a-In–Ga–Zn–O with cation ratio In:Ga:Zn = 3:1:1, In atom (with a share of the trapped electrons; neighbours O at 2.10, 2.25, 2.28 and 2.29 Å; nearest metal In at 2.78 Å; 4.9 Å from the defect) at interstitial H (charge -1; as a hydroxyl; nearest metals Zn at 2.5 Å, Ga at 2.5 Å, Zn at 2.5 Å, In at 2.6 Å and In at 2.8 Å); r2SCAN meta-GGA (remark: not checked against measurements; a learned potential made the glass; it may ionize in a larger cell; metals trap two of the electrons, and in HSE06 such forms are almost never as stable as charge +1; includes a lasting rearrangement of the glass; without the cell's charged background, about 0.2 eV higher per unit of positive charge; with the core hole its sign may differ); initial-state indium 1s core-electron binding energy minus its mean value in the film without defects: 0.36 eV; initial-state contribution to the In 1s binding energy shift, referenced to the same atom with no defect present: 0.61 eV
ZnS (P6_3mc), T2-type planar fault (I3) lying on (0001); HSE06 on r2SCAN geometries; change in electron potential energy across the fault in the direction of the cation face: -0.028 eV
interstitial H near the interface of amorphous SiO2 on amorphous InGaZnO4, 4.1 Å into the amorphous SiO2 from interface 2, bonded to 1 O at charge +1, bonded to 1 Si at charge -1; HISS (remark: one site in one model; one charge is only metastable; not converged with the cell's size; the same calculation in HSE06 missed its lab check); ε(+1/-1) − E_VBM, a-InGaZnO4: 4.09 eV
H interstitial in low-density amorphous InGaZnO4 (5.53 g/cm³), number of atoms: 168, sample index: 1; DD-PBE0 + transition-state theory with r2SCAN prefactors (remark: a learned potential made the glass; the activation energy is too high, to judge by measurements); common logarithm of the defect's effective diffusion coefficient in cm² s⁻¹, 100 °C, EF = EC, trapping at charge -1 included: -18.7; common logarithm of the defect's effective diffusion coefficient in cm² s⁻¹, 200 °C, EF = EC, trapping at charge -1 included: -14.7; common logarithm of the defect's effective diffusion coefficient in cm² s⁻¹, 300 °C, EF = EC, trapping at charge -1 included: -12.1; common logarithm of the defect's effective diffusion coefficient in cm² s⁻¹, 400 °C, EF = EC, trapping at charge -1 included: -10.3
dissociation of adsorbed Ru(CO)5 into adsorbed Ru(CO)4 and CO on the Al-terminated RuAl(100) surface; r2SCAN+rVV10//rev-vdW-DF2 (remark: this method puts whole depositions too far uphill); reaction energy with each species adsorbed separately: -0.12 eV
polar orthorhombic (Pca21) HfO2 with Gd on 6.25% of the cation sites and compensating vacancies on 1.56% of the O sites, stress-free, one quasi-random Hf30Gd2O63 cell, single domain, axis 1 the long one and 3 along the polarization as counted from fluorite; r2SCAN+rVV10 (remark: not checked against measurements); elastic stiffness constant C44: 92 GPa; elastic stiffness constant C55: 86 GPa; elastic stiffness constant C66: 124 GPa
amorphous In-Ga oxide (In:Ga = 2:1), O atom (bonded to 4 In; 3.52 Å from the defect) at interstitial H (charge -1; as a hydroxyl; nearest metals In at 2.5 Å, Ga at 2.5 Å, In at 2.6 Å, In at 2.6 Å and In at 2.9 Å); r2SCAN meta-GGA (remark: not checked against measurements; a learned potential made the glass; it may ionize in a larger cell; metals trap two of the electrons, and in HSE06 such forms are almost never as stable as charge +1; includes a lasting rearrangement of the glass; without the cell's charged background, about 0.2 eV higher per unit of positive charge; with the core hole its sign may differ); initial-state oxygen 1s core-electron binding energy minus its mean value in the film without defects: -0.40 eV; initial-state contribution to the O 1s binding energy shift, referenced to the same atom with no defect present: -0.18 eV
extra La atom in organosilicate glass (SiCOH) with CH2 as a quarter of its bridges, q = +1, mean over supercells; DD-PBE0 on r2SCAN geometries (remark: not checked against measurements; the glass is a bond-switching model; a lower path may be missing; a saddle is unconfirmed); activation barrier for moving 10 Å from the ground-state site: 2.94 eV
dissociation of CClI into CCl and I in the gas phase; B2GP-PLYP-D3(BJ)//ωB97X-D3(BJ) (remark: not checked against measurements); bond strength (BDE, 0 K): 1.88 eV
interstitial H near the strained-Si0.75Ge0.25/Si(001) interface (pseudomorphic), 1.3 Å into the Si from interface 1, bonded to 2 Si at charge +1, bonded to 1 Si at charge -1; HSE06 hybrid DFT (remark: one site in one model; shallow levels aren't counted); preferred charge state in the p-type limit (Fermi level at the Si0.75Ge0.25 VBM): 1 e; stable charge state at the CBM of Si0.75Ge0.25: -1 e
the gas-phase dissociative ionization e⁻ + HfCl3(OH) → HfCl3⁺ + OH + 2 e⁻; r2SCAN-D4//ωB97X-D3(BJ) (remark: not checked against measurements); Eth (thermochemical, 0 K): 13.45 eV
clean (100) surface of copper, reaction aniline → C6H6N* + H* (by C-H scission), 1.01 nm² surface unit cell; r2SCAN+rVV10 (remark: this method missed its lab check on barriers); activation barrier from the adsorbed state: 1.39 eV; apparent barrier (transition state vs. separated reactants): -0.03 eV
wurtzite-type Al0.67Sc0.33N with yttrium substituted on 16.7% of the cation sites, (0001) thin film under +3% biaxial strain, one quasirandom Al24Sc16Y8N48 supercell; r2SCAN+rVV10; mean in-plane Born effective charge of Al (plane normal to c): 2.70 e; mean Born dynamical charge of Al along [0001] or [001] (c axis): 2.86 e; mean in-plane Born effective charge of Sc (plane normal to c): 3.01 e; mean Born dynamical charge of Sc along [0001] or [001] (c axis): 3.46 e; mean in-plane Born effective charge of Y (plane normal to c): 3.19 e; mean Born dynamical charge of Y along [0001] or [001] (c axis): 3.60 e
amorphous phase of As2Se3, reaction As-As + H2O → As-OH + H-As of one molecule with one As-As bond, at one 2.48 Å bond picked as typical, with the attacked As bonded to 2 Se and 1 As, and the leaving As to 2 Se and 1 As at angles of 87° and 88° to the bond, at the transition state; r2SCAN+rVV10 (remark: a learned potential made the glass; other bonds change too); QTAIM charge of the attacked As center: 0.78 e; net Bader charge on the departing As: 0.10 e; q_Bader(O of the molecule): -1.17 e; net Bader charge on the transferring H: 0.41 e
amorphous In-Ga-Zn oxide (In:Ga:Zn = 4:1:1), O atom (bonded to 3 In; 3.06 Å from the defect) at an O vacancy (charge 0; the missing O was bonded to 1 In, 1 Ga and 2 Zn; nearest metals Ga at 1.6 Å, In at 1.7 Å, Zn at 2.4 Å, Zn at 2.5 Å and Zn at 3.5 Å); r2SCAN meta-GGA (remark: such values missed their lab check; a learned potential made the glass); NQCC C_Q for ¹⁷O: 5.50 MHz; quadrupolar asymmetry parameter ηQ: 0.14
Mo at the Σ5 (001) twist grain boundary in fcc Rh, one solute atom per 0.72 nm²; r2SCAN meta-GGA (remark: only its sign was checked against measurements); change in Griffith work of interfacial separation per solute atom (Rice-Wang, negative if embrittling), solute at the energetically preferred site on either fracture surface: -0.21 eV; ΔW_sep per unit area with the solute on its preferred fracture surface, at the most stable site: -0.05 J m⁻²
InGaZnO4:Zr (R3m, 25% substitution on the In site, [Zr] = 3.1×10²¹ cm⁻³), non-SOC calculation, crystal with distinct Ga and Zn layers, ordered array of charge-neutral dopants, undoped lattice constants from r2SCAN; r2SCAN meta-GGA (remark: the same calculation in HSE06 missed its lab check); calculated band gap change of the undoped host at the same electron concentration in a jellium background: -0.003 eV; increase in the optical gap ΔEg,opt (undoped host, equal electron density in jellium): 1.999 eV; Drude effective mass of the pure host with as many conduction electrons on a homogeneous positive background: 0.656 m_e; unscreened ωp of the jellium-compensated pristine host at equal electron concentration: 2.54 eV
Mo(110) + 3.6 Cl/nm² (adsorbed on the bare surface), removal of one surface atom as Mo(g), surface unit cell of 0.84 nm²; rev-vdW-DF2//r2SCAN+rVV10 (remark: not checked against measurements; an upper bound); lowest removal energy found among the sites, with any ligands supplied by the surface: 7.68 eV
aqueous conversion of [RuO(HO2)2(O2)(H2O)] (trigonal bipyramidal, triplet, ligand bound by 3 O, protonated at O ×2) to [RuO(HO2)2(O2)] (trigonal bipyramidal, singlet, ligand bound by 4 O, protonated at O ×2), balanced by liquid water; ligand, in any protonation state: peroxide; ωB97M-V/SMD//B3LYP-D4 with no outer waters (remark: not checked against measurements; a ligand is largely a radical, so the oxidation state is only formal); standard Gibbs free energy change at 25 °C: 4.6 kJ mol⁻¹
amorphous HfO2 with 6.7 OH/nm², reaction O-H* + HfCp(NMe2)3 → O-Hf(C5H5)(NMe2)2* + HNMe2 (HfCp(NMe2)3 = (cyclopentadienyl)tris(dimethylamido)hafnium) at a full inhibitor layer of pyrrole (bound by pyrrole + OH* → C4H4N* + H2O; 3.3 per nm²), less one molecule per cell,, 1.19 nm² slab cell, gas phase at 10 Pa; transition-state theory on HSE06-D3(BJ)//r2SCAN+rVV10 (remark: not checked against measurements; an unconfirmed saddle; one patch of a glass that a learned potential made; with estimated vibrations); common logarithm of the forward reaction rate coefficient (per second, from the adsorbed state) at 250 °C: -3.4
dissociation of NbF2 into NbF and F in the gas phase; PBE0-D3(BJ)//ωB97X-D3(BJ) (remark: not checked against measurements); bond strength (BDE, 0 K): 6.45 eV
amorphous In-Ga-Zn oxide (In:Ga:Zn = 1:1:2), O atom (neighbours Zn at 1.95 Å (which has 4 O), Ga at 1.98 Å (5 O), Zn at 2.08 Å (4 O), In at 2.48 Å (6 O)), defect-free, quenched sample 6; LAK ΔSCF on r2SCAN geometries (remark: not checked against measurements; a learned potential made the glass); O 1s binding energy relative to the average for oxygen in the defect-free film: -0.34 eV
the gas-phase dissociative ionization e⁻ + InH2(NMe3) → InH(NMe3) + H⁺ + 2 e⁻; B2GP-PLYP-D3(BJ)//ωB97X-D3(BJ) (remark: not checked against measurements); Eth (thermochemical, 0 K): 15.12 eV
the reaction CH2NH2* → CH2* + NH2* on N-terminated ε-TaN(10-11); harmonic transition-state theory on RPBE//rev-vdW-DF2; log₁₀ of the forward rate constant kf (s⁻¹) at 200 °C: 4.3; log₁₀ of the forward rate constant kf (s⁻¹) at 300 °C: 5.9; log₁₀ of the forward rate constant kf (s⁻¹) at 400 °C: 7.1; common logarithm of the rate constant of the back reaction in s⁻¹ per site, at 300 °C and unit coverages: -6.9